Computed values

ordered CaS0.75Se0.25 [P4/mmm, No. 123], at a pressure of 1.5 GPa by r²SCAN → volume strain εV -2.386 %
MgAg2Se4 [I4_1/a, No. 88] by HSE (remark: doubtful: the average over energy may be far from the value at the Fermi level itself, and can even change the other way) → density of states within about 0.4 eV of the Fermi energy 0.193 states/eV per atom
Ga4AlSb2As3 [R3m] by MS-B86bl → calculated VBM–CBM gap 0.00 eV
Sr2MnSnO6 [I4/m, No. 87], using the Sr2TiSnO6 cell parameters by r²SCAN+rVV10 → highest spin magnetic moment among all atomic sites 2.664 μB
TaV3Si2C2 [P3m1, No. 156] by MACE-MPA-0 (machine-learned potential) → atomic volume 12.0 Å³/atom
ZrCu2Sn [Fm-3m, No. 225] by HSE → atomic volume 16.5 Å³/atom
YScRuAg [P4mm, No. 99] by GGA-PBEsol → atomic volume 19.3 Å³/atom
K2SnSeTe [P2_1/m, No. 11] by r²SCAN → atomic volume 39.4 Å³/atom
AgCuMgSnTe4 [I-4] by EV93 → CBM effective mass 0.08 mₑ
Cu2ZnSnSe3Te [Cm, No. 8] by HSE (remark: doubtful) → calculated VBM–CBM gap 0.58 eV
AgZn4Al2 [C2/m] by HSE → calculated VBM–CBM gap 0.00 eV
Cs2Bi2O5 [P1, No. 1], -1.5% uniaxial strain parallel to [100] by r²SCAN (remark: doubtful: this method may have relaxed the cell to another structure than the given one) → calculated Eg (direct) 2.554 eV